First-principles data

HSE06 hybrid DFT gives interstitial N in wurtzite GaN [P63mc] (charge 0, spin 1/2, about Cs symmetry, nucleus: Ga with 4 N at 1.92 to 1.95 Å, 4.56 Å from the atom with the most spin, mean of 2 alike) a quadrupole coupling eQVzz/h of ⁶⁹Ga of 5.17 MHz, a field-gradient asymmetry η of 0.67, a net spin on the atom (in its Voronoi cell) of 0.002 electrons and a net p spin on the atom (in its PAW sphere) of 0.001 electrons.
HSE06 hybrid DFT gives gallium-site osmium in ZnGaInO$_4$ [P2/m] (Ga and Zn ordered in rows, charge +2, spin 1/2, about Cs symmetry, nucleus: Ga with 4 O at 1.87 to 1.93 Å, 3.19 Å from the atom with the most spin) a quadrupole coupling eQVzz/h of ⁶⁹Ga of 11.3 MHz, a field-gradient asymmetry η of 0.84, a net spin on the atom (in its Voronoi cell) of -0.001 electrons and a net s spin on the atom (in its PAW sphere) of -0.001 electrons.
HSE06 hybrid DFT gives oxygen-site nitrogen in beta-Ga$_2$O$_3$ (charge 0, spin 1/2, on the O site with 3 Ga at a mean 1.87 Å, about Cs symmetry, nucleus: Ga with 4 O at 1.83 to 1.86 Å, 3.39 Å from the atom with the most spin, mean of 2 alike) (remark: the sign means little, as η is near 1) a quadrupole coupling eQVzz/h of ⁶⁹Ga of 14.5 MHz and a field-gradient asymmetry η of 0.96.
PBEsol on HSE06 geometries predicts that indium-site gallium in c-In$_2$O$_3$ (charge +1, spin 1/2, on the In site with 6 O at a mean 2.18 Å, about C1 symmetry, nucleus: Ga with 6 O at 1.97 to 2.13 Å, part of the defect, 2.13 Å from the atom with the most spin) has a quadrupole coupling eQVzz/h of ⁶⁹Ga of 12.8 MHz and a net spin on the atom (in its Voronoi cell) of -0.005 electrons.